{"formula": "ordered CuHgScTe0.5S2.5", "sg": "P1, No. 1", "xc": "hybrid DFT (HSE06)", "unit cell dimension a [angstrom]": 7.022, "lattice constant b [angstrom]": 7.011, "c lattice constant [angstrom]": 7.102, "ρ_calc [g cm⁻³]": 5.199, "average nearest-neighbor distance ⟨dNN⟩ [angstrom]": 2.416}
{"formula": "ordered AlP0.25As0.75", "sg": "R3m, No. 160", "case": "(0001) biaxial strain, ε = -1%", "xc": "DFT (r2SCAN)", "unit cell dimension a [angstrom]": 3.938, "c lattice constant [angstrom]": 39.16, "ρ_calc [g cm⁻³]": 3.445, "average nearest-neighbor distance ⟨dNN⟩ [angstrom]": 2.410, "smallest first-neighbour distance of arsenic [angstrom]": 2.429, "maximum first-shell As–neighbour separation r_max [angstrom]": 2.455}
{"formula": "Ge3Si2C3", "sg": "Fmm2, No. 42", "xc": "DFT (r2SCAN)", "unit cell dimension a [angstrom]": 6.695, "lattice constant b [angstrom]": 6.782, "c lattice constant [angstrom]": 9.426, "ρ_calc [g cm⁻³]": 4.813, "average nearest-neighbor distance ⟨dNN⟩ [angstrom]": 1.993}
{"formula": "ordered AlAs0.75Sb0.25", "sg": "Pmm2, No. 25", "case": "at 6 GPa", "xc": "DFT (r2SCAN)", "unit cell dimension a [angstrom]": 4.003, "lattice constant b [angstrom]": 8.018, "c lattice constant [angstrom]": 5.653, "ρ_calc [g cm⁻³]": 4.159, "average nearest-neighbor distance ⟨dNN⟩ [angstrom]": 2.428, "smallest first-neighbour distance of antimony [angstrom]": 2.563}
{"formula": "ordered HfS0.5SeTe0.5", "sg": "P3m1, No. 156", "xc": "r²SCAN+rVV10", "unit cell dimension a [angstrom]": 3.772, "c lattice constant [angstrom]": 12.71, "ρ_calc [g cm⁻³]": 7.155, "average nearest-neighbor distance ⟨dNN⟩ [angstrom]": 2.662}
{"formula": "Ga2Co", "sg": "P4/mmm, No. 123", "case": "(110) biaxial strain, ε = -2%", "xc": "DFT (r2SCAN)", "unit cell dimension a [angstrom]": 4.088, "c lattice constant [angstrom]": 2.572, "ρ_calc [g cm⁻³]": 7.669, "average nearest-neighbor distance ⟨dNN⟩ [angstrom]": 2.415, "smallest first-neighbour distance of cobalt [angstrom]": 2.415, "maximum first-shell Co–neighbour separation r_max [angstrom]": 2.572}
{"formula": "ordered Ta0.5Nb0.5Mo2", "sg": "P-3m1, No. 164", "xc": "DFT (r2SCAN)", "unit cell dimension a [angstrom]": 4.503, "c lattice constant [angstrom]": 5.573, "ρ_calc [g cm⁻³]": 11.16, "average nearest-neighbor distance ⟨dNN⟩ [angstrom]": 2.754}
{"formula": "ordered Sc0.5Ga0.5N", "sg": "R-3m, No. 166", "xc": "DFT (r2SCAN)", "unit cell dimension a [angstrom]": 3.119, "c lattice constant [angstrom]": 14.87, "ρ_calc [g cm⁻³]": 5.676, "average nearest-neighbor distance ⟨dNN⟩ [angstrom]": 2.171, "smallest first-neighbour distance of gallium [angstrom]": 2.155, "maximum first-shell Ga–neighbour separation r_max [angstrom]": 2.155}
{"formula": "MoHfGe", "sg": "Pnma, No. 62", "case": "(010) biaxial strain, ε = -0.5%", "xc": "DFT (r2SCAN)", "unit cell dimension a [angstrom]": 6.944, "lattice constant b [angstrom]": 3.551, "c lattice constant [angstrom]": 8.274, "ρ_calc [g cm⁻³]": 11.30, "average nearest-neighbor distance ⟨dNN⟩ [angstrom]": 2.622, "smallest first-neighbour distance of molybdenum [angstrom]": 2.559}
{"formula": "Sr6Te2S3Se", "sg": "C2, No. 5", "xc": "DFT (r2SCAN)", "unit cell dimension a [angstrom]": 7.742, "lattice constant b [angstrom]": 13.41, "c lattice constant [angstrom]": 7.697, "ρ_calc [g cm⁻³]": 4.207, "average nearest-neighbor distance ⟨dNN⟩ [angstrom]": 3.054, "lattice angle β of the conventional cell [°]": 109.1}
{"formula": "BaSrLaTaO6", "sg": "Cm", "xc": "hybrid DFT (HSE06)", "unit cell dimension a [angstrom]": 10.34, "lattice constant b [angstrom]": 6.038, "c lattice constant [angstrom]": 6.074, "ρ_calc [g cm⁻³]": 6.819, "average nearest-neighbor distance ⟨dNN⟩ [angstrom]": 2.153, "lattice angle β of the conventional cell [°]": 124.6}
{"formula": "Hf3SSe2Te3", "sg": "P3m1", "xc": "r²SCAN+D3(BJ)", "unit cell dimension a [angstrom]": 3.829, "c lattice constant [angstrom]": 19.40, "ρ_calc [g cm⁻³]": 7.472, "average nearest-neighbor distance ⟨dNN⟩ [angstrom]": 2.734, "smallest first-neighbour distance of tellurium [angstrom]": 2.856, "maximum first-shell Te–neighbour separation r_max [angstrom]": 2.887}
{"formula": "epsilon-Ti2N", "sg": "P42/mnm", "xc": "DFT (r2SCAN)", "unit cell dimension a [angstrom]": 4.943, "c lattice constant [angstrom]": 3.028, "ρ_calc [g cm⁻³]": 4.927, "average nearest-neighbor distance ⟨dNN⟩ [angstrom]": 2.075, "experiment": "a = 4.945, c = 3.034 Å (rutile), density = 4.91 g/cm³ (X-ray density)"}
{"formula": "Ag2LaGeSi", "sg": "I4mm, No. 107", "case": "(001) biaxial strain, ε = -1.2%", "xc": "DFT (r2SCAN)", "unit cell dimension a [angstrom]": 4.284, "c lattice constant [angstrom]": 10.92, "ρ_calc [g cm⁻³]": 7.544, "average nearest-neighbor distance ⟨dNN⟩ [angstrom]": 2.641, "smallest first-neighbour distance of germanium [angstrom]": 2.398, "maximum first-shell Ge–neighbour separation r_max [angstrom]": 2.685}
{"formula": "InCu4Mn", "sg": "F-43m, No. 216", "xc": "DFT-PBEsol", "unit cell dimension a [angstrom]": 6.853, "ρ_calc [g cm⁻³]": 8.751, "average nearest-neighbor distance ⟨dNN⟩ [angstrom]": 2.557}
{"formula": "InCu4Pd", "sg": "Cmmm, No. 65", "xc": "DFT (r2SCAN)", "unit cell dimension a [angstrom]": 4.206, "lattice constant b [angstrom]": 7.284, "c lattice constant [angstrom]": 5.352, "ρ_calc [g cm⁻³]": 9.628, "average nearest-neighbor distance ⟨dNN⟩ [angstrom]": 2.511, "Pd–neighbour distance averaged over the 14 closest atoms [angstrom]": 2.727}